Computed values

We ran DFT-r2SCAN on CaYPtCu [F-43m] and found that its calculated band gap including spin-orbit coupling is 0.00 eV.